{"formula": "amorphous GaZnO_x (Ga/Zn = 2/1)", "case": "Zn atom (bonded to 4 O at 1.94 to 2.08 Å), pristine, quenched model 3", "xc": "LAK on r2SCAN geometries", "remark": "such values missed their lab check; a learned potential made the glass", "quadrupole coupling C_Q of ⁶⁷Zn [MHz]": 13.0}